Calculated properties

With r2SCAN, we obtain for HfRh3Si2 (C2/m) a Drude plasma frequency of 2.73 eV, a square root of the mean-square Fermi velocity of 2.98 ×10⁵ m/s, a ρλ of 21.2 ×10⁻¹⁶ Ω m², a minimum unscreened plasma frequency of 1.84 eV, a largest principal plasma frequency of 3.14 eV and a ρλ along the most favorable axis of 16.2 ×10⁻¹⁶ Ω m².
Calculations on ThCu₂ (No. 191) with r2SCAN yield a color coordinate L* of 87, an a* of -6, a CIELAB b* (+ yellow, − blue) of 23 and a CIELAB chroma C* of 23.
With r2SCAN+rVV10, we obtain for MgMnGa₄Se₈ (No. 5) a V_zz at the Mg nucleus of 0.35 ×10²¹ V/m², a magnesium electric field gradient (EFG) asymmetry parameter of 0.12, a modulus of the magnesium nuclear quadrupole coupling e²Qq/h of 1.67 MHz, a highest-frequency Mg NQR line of 0.500 MHz, a V_zz at the Mn nucleus of 1.38 ×10²¹ V/m² and a manganese electric field gradient (EFG) asymmetry parameter of 0.13.
With r2SCAN, we obtain for Ra₂AcSbO₆ (No. 148) an average Bader volume of Ra of 27.3 Å^3, an average Bader volume of Ac of 20.2 Å^3, an average Bader volume of Sb of 9.0 Å^3 and an average Bader volume of O of 14.9 Å^3.
Calculations on C₆H₇CdI₂NO (No. 2) with r2SCAN+rVV10 yield a number of 2p electrons per nitrogen atom in filled states of 2.2, an occupied N 2p band centre relative to the VBM of -6.68 eV, a number of 1s electrons per hydrogen atom in filled states of 0.6, an occupied H 1s band centre relative to the VBM of -5.61 eV, a number of 4d electrons per cadmium atom in filled states of 10 and an occupied Cd 4d band centre relative to the VBM of -7.40 eV.
With r2SCAN+rVV10, we obtain for CsErTa₆Cl₁₈ (No. 163) a formation energy of -1.84 eV/atom.
With r2SCAN, we obtain for Bi2CuO3(SO4) (C2/c) an electron mass parallel to the b-axis of 1.5 m_e.
Calculations on Ti₂Mo (No. 12) with r2SCAN yield a real relative permittivity (n² − k²) at 633 nm of -0.87 and an imaginary part of the dielectric function at 633 nm of 22.
With r2SCAN, we obtain for Ti3Fe8Al (P3m1) a V_zz at the Al nucleus of -0.04 ×10²¹ V/m².
Calculations on FeIn(AsO4)2 (I-4m2) with r2SCAN+U yield a calculated direct gap E_g^dir of 2.72 eV.
Calculations on Hf₄InGaC₂ (No. 187) with r2SCAN yield a Fermi-level density of states g(E_F) in the presence of SOC of 0.24 per eV per atom.
With r2SCAN+rVV10 shifted to the HSE06 gap, we obtain for Sr₃Se₂S (No. 164) a lowest photon energy with direct absorption coefficient α_dir ≥ 1 μm⁻¹ of 3.71 eV, a calculated onset–gap separation (E_onset − E_gap) of 0.60 eV, a lowest photon energy with direct absorption coefficient α_dir ≥ 10 μm⁻¹ of 3.88 eV, a direct optical absorption coefficient α at λ = 589 nm of 0.00 per μm and a η_max of an ideal 0.5 μm thick solar cell (direct transitions only) of 0.4 %.
Calculations on CeBi₂O₄Te (No. 123) with r2SCAN+U yield a modulus of the oxygen nuclear quadrupole coupling e²Qq/h of 2.49 MHz and a highest-frequency O NQR line of 0.660 MHz.
Calculations on Mn4O(PO4)2 (P21/c) with r2SCAN+U yield an average Bader volume of Mn of 10.9 Å^3, an average Bader volume of P of 2.8 Å^3 and an average Bader volume of O of 14.3 Å^3.
Calculations on SrSnO₃ (No. 15) with r2SCAN yield an average partial charge on strontium by Bader partitioning of 1.63 e, an average partial charge on tin by Bader partitioning of 2.49 e and an average partial charge on oxygen by Bader partitioning of -1.37 e.
Calculations on V₁₄FeRu (No. 123) with r2SCAN yield a Drude plasma frequency of 5.75 eV, a square root of the mean-square Fermi velocity of 3.64 ×10⁵ m/s, a ρλ of 5.87 ×10⁻¹⁶ Ω m², a minimum unscreened plasma frequency of 5.73 eV, a largest principal plasma frequency of 5.78 eV and a ρλ along the most favorable axis of 5.74 ×10⁻¹⁶ Ω m².
Calculations on Sr₂GeTe₄ (No. 11) with r2SCAN+rVV10 yield a density of 5.17 g/cm³.
Calculations on VWSb (I4/mmm) with r2SCAN + SOC yield a MAE per unit volume of -1.54 MJ/m³ and an anisotropy energy E_ani of -0.55 meV per magnetic atom.
With r2SCAN, we obtain for Ba₄GeN₄ (No. 2) an elastic constant C45 of 0.7 GPa, an elastic constant C46 of 1.8 GPa and an elastic constant C56 of -0.2 GPa.
Calculations on Y₃Cu₂Ga₉ (No. 71) with r2SCAN yield a formation energy of -0.54 eV/atom.
With r2SCAN+rVV10, we obtain for Y₆BiSb₂As₃ (No. 12) a Fermi-level density of states g(E_F) in the presence of SOC of 0.13 per eV per atom.
Calculations on Cs₃Al₂Bi₃ (No. 11) with r2SCAN+rVV10 yield an electron mass parallel to the b-axis of 0.43 m_e, a m_e* (6° from [001]) of 0.53 m_e and a m_e* at 6° from the (100) plane normal of 2.3 m_e.
Calculations on SrCu2Al (P63/mmc) with r2SCAN yield a Drude plasma frequency of 5.66 eV, a square root of the mean-square Fermi velocity of 7.78 ×10⁵ m/s, a ρλ of 13.0 ×10⁻¹⁶ Ω m², a minimum unscreened plasma frequency of 2.65 eV, a largest principal plasma frequency of 6.68 eV and a ρλ along the most favorable axis of 9.66 ×10⁻¹⁶ Ω m².
Calculations on AgCuO₂ (No. 47) with r2SCAN yield a saturation magnetization of 0.041 T and a spin polarization at the Fermi level of 14 %.